r²SCAN+rVV10 predicts that the CsMo2As2(001) surface [I4/mmm, no. 139] has an E_vac − E_F of 1.16 eV. r2SCAN meta-GGA gives Ni3GaSb [P-6m2, no. 187] a density of 8.81 g/cm³, an energy above the lowest-energy combination of other phases of -11 meV per atom, a cohesive energy (E_coh) of 4.18 eV atom⁻¹ and an electronic density of states at the Fermi level N(E_F) of 0.46 per eV per atom. In experiments on Ni3GaSb (ε, hexagonal, P63/mmc), the density is 8.56 g/cm³ (calculated from lattice parameters, X-ray density). r²SCAN+rVV10 gives Ti6CCl12 [R-3, no. 148] a density of 3.20 g/cm³, an energy above the lowest-energy combination of other phases of 7 meV per atom and a cohesive energy (E_coh) of 4.67 eV atom⁻¹. VASP (LDA) gives cadmium ejected from its lattice site in GaAs under an applied strain of −2% a minimum recoil energy for displacement of 8.89 eV, a minimum electron energy for atomic displacement of 341 keV, a Frenkel energy of 3.41 eV and a return barrier E_b of 0.443 eV. TASK gives Ca2ZnSi2O7 [P-421m] a calculated E_g^dir − E_g (TASK) of 0.27 eV. r2SCAN meta-GGA gives ordered W0.5Mo0.5B3 [R3m, no. 160] a magnetic moment of 0.00 μB per atom. r²SCAN+rVV10 predicts that AcTaO4 [Cmc21, no. 36] has a magnetic moment of 0.00 μB per atom. r2SCAN meta-GGA predicts that CaGeSi3O9 [P-6c2, no. 188] has a heat of formation of -2.81 eV atom⁻¹. r²SCAN+rVV10 predicts that BaLuInTe4 [Pmc21, no. 26] has a magnetic moment of 0.00 μB per atom. r²SCAN+rVV10 predicts that Lu2HfO4I2 [I4/mmm, no. 139] has a magnetic moment of 0.00 μB per atom. learned potential, on a structure that it relaxed and DFT didn't predicts that the Ti2NbMo2Cu3(001) surface [P4/mmm, no. 123] has a ΔE_H* (MLFF energy and relaxation, not DFT-relaxed) of -0.53 eV, a CH3 adsorption energy from a machine learning potential (structure relaxed with that potential, not DFT) of 0.68 eV and an E_ads(H) − E_ads(CH3) (ML potential energies and geometry, not DFT-relaxed) of -1.20 eV. G₀W₀@r²SCAN gives OsZn2H6 [P21/c, no. 14] (start: r²SCAN) a lowest direct r2SCAN+G0W0 bandgap of 3.06 eV and a minimum direct gap minus fundamental gap from G0W0 on top of r2SCAN of 0.03 eV. BEEF-vdW predicts that TiCoGa4Al [P4/mmm, no. 123] has a mean atomic volume of 15.6 A^3/atom. DD-RSH-CAM with spin-orbit coupling predicts that Tl2MgCl4 [I4/mmm] has an offset of the lowest direct gap above the band gap calculated with DD-RSH-CAM of 0.09 eV. r²SCAN+rVV10 gives Sr3In2O5Br2 [I4/mmm, no. 139] a magnetic moment of 0.00 μB per atom. HSE06 hybrid DFT predicts that Nowotny–Juza LiCdAs has a calculated E_g (direct) of 0.74 eV.